Simulation summary

thermal ALD of Mo on Mo(110) from MoH2(EtCp)2, then CH3CH2I, then H2, doses: 10 Pa for 2 s then 100 Pa for 10 s then 100 Pa for 10 s, with 5 s purges
functional: a mean-field microkinetic model on rev-vdW-DF2 (worse than guessing on published processes)
remark: this model missed its lab check; the precursor already loosens a ligand as it lands; the model has no sink for the precursor's carbon, so any that stays limits growth; no growth of Mo, with solid MoC favoured; that may be false, as this functional puts deposition too far uphill
net Mo growth per cycle (400 °C): 0.00 atoms/nm²